Computed values

BaSn3S6 in P21/m, #11, 300 K / r²SCAN+rVV10 / cubic force at classical thermal amplitudes (% of harmonic): 19 / Γ_4ph as a percentage of Γ_total for heat-carrying phonons: 9 / percentage of lattice thermal conductivity from wave-like tunnelling: 17
defect chalcopyrite ZnAl2Te4, CB electrons / r²SCAN + SOC / maximum power factor per unit relaxation time (PF/τ) for Seebeck magnitudes ≥ 100 μV/K at room temperature: 8.8 ×10¹⁰ W/(m K² s) / maximum power factor per unit relaxation time (PF/τ) for Seebeck magnitudes ≥ 100 μV/K at 600 K: 37 ×10¹⁰ W/(m K² s)
La3Pt4Zn4 in Immm / r²SCAN / vibrational free energy at 50 K: 18 meV per atom / vibrational free energy at 100 K: 11 meV per atom / vibrational free energy at 200 K: -18 meV per atom / vibrational free energy at 298 K: -58 meV per atom / vibrational free energy at 600 K: -227 meV per atom / vibrational free energy at 1000 K: -511 meV per atom
MgHfWO6 in P42nm, #102 / r²SCAN (remark: signs depend on the cell's orientation) / piezoelectric constant d15: -1.5 pC/N / piezoelectric constant d31: -0.1 pC/N / piezoelectric constant d33: -0.2 pC/N
zircon-type YVO4, Y 3d level, reference: yttrium, in space group 194 / r²SCAN / electron binding energy with the valence band edge Ev taken as zero: 155.05 eV / core-level shift: -0.75 eV / ΔBE (initial-state contribution): -3.20 eV / core-level shift due to final-state effects: 2.45 eV
NiP2O6 in C2/c, #15 / r²SCAN+U / mean on-site force constant Φii of Ni: 196 N/m / mean on-site force constant Φii of P: 1039 N/m / mean on-site force constant Φii of O: 403 N/m
Mg5PdAg4 in P4/mmm / r²SCAN / temperature coefficient of resistivity at room temperature: 0.35 % per K / electrical resistivity at 77 K: 0.87 uOhm cm / resistivity of a 8 nm nanowire along the most favorable of the three axes at room temperature: 12 uOhm cm / current-weighted electron mean free path at room temperature: 22 nm / Drude relaxation time at room temperature: 17 fs / carrier thermal conductivity at room temperature according to the Wiedemann–Franz law: 160 W/m-K
NaLuS2 in R-3m, #166, 600 K / r²SCAN / upper cut-off frequency enclosing 50% of the integrated spectral thermal conductivity κ(ω): 66 1/cm / upper cut-off frequency enclosing 90% of the integrated spectral thermal conductivity κ(ω): 134 1/cm
In2S3 in Cc, #9 / r²SCAN+rVV10 and r²SCAN / elastic constant C44: 13.4 GPa / elastic constant C55: 15.0 GPa / elastic constant C66: 15.3 GPa / elastic constant C15: 6.6 GPa / elastic constant C25: -7.4 GPa / elastic constant C35: -1.8 GPa
VPd2 in Immm, Pd 3d core level, reference: palladium, in space group 225 / r²SCAN / XPS binding energy referenced to EF: 336.24 eV / core-level shift: 1.16 eV / ΔBE (initial-state contribution): 0.70 eV / core-level shift due to final-state effects: 0.46 eV
BaBiMgF7 in P21/c, #14, 300 K / r²SCAN / grain-interior phonon thermal conductivity parallel to a at 100 nm grain size: 0.81 W/m-K / b-axis κph within one 100 nm crystallite: 0.93 W/m-K / intragrain lattice thermal conductivity along c for a grain size of 100 nm: 0.83 W/m-K
TiP2S6 in Fdd2, at 300 K / r²SCAN / median velocity of phonons carrying heat along the worst-conducting direction: 1.3 km s⁻¹ / τ_median of heat carriers along the axis of smallest κ: 17 ps
BaB2S4 in Cc, #9 / r²SCAN (remark: signs depend on the cell's orientation) / piezoelectric constant d11: 5.0 pC/N / piezoelectric constant d12: -9.3 pC/N / piezoelectric constant d13: 6.0 pC/N / piezoelectric constant d15: 15.3 pC/N / piezoelectric constant d24: -4.1 pC/N / piezoelectric constant d26: -16.9 pC/N
La2TiS5 in Pnma, at 300 K / r²SCAN / phonon thermal conductivity: 2.1 W/m-K / isotopically pure lattice thermal conductivity: 2.2 W/m-K / lattice thermal conductivity κL for 100 nm grains: 1.6 W/m-K / phonon thermal diffusivity: 1.2 mm²/s / volumetric heat capacity at constant volume: 1.80 MJ/(m³ K) / anharmonic phonon line width in % of frequency (heat-capacity-weighted average): 2.0
HoVO3 in Pnma / r²SCAN+U / ω_max: 701 1/cm / first moment of the normalized phonon density of states: 348 1/cm / Debye temperature from the mean lattice vibrational frequency: 668 K / largest gap in the phonon spectrum: 82 1/cm / zero-point vibrational energy (ZPVE): 64.8 meV per atom / cv at 298 K: 0.366 J/(g K)
ScPSe2S2 in P-1, #2, 600 K / r²SCAN+rVV10 / phonon thermal conductivity: 1.1 W/m-K / isotopically pure lattice thermal conductivity: 1.1 W/m-K / lattice thermal conductivity κL for 100 nm grains: 0.92 W/m-K / phonon thermal diffusivity: 0.67 mm²/s / volumetric heat capacity at constant volume: 1.67 MJ/(m³ K) / anharmonic phonon line width in % of frequency (heat-capacity-weighted average): 5.0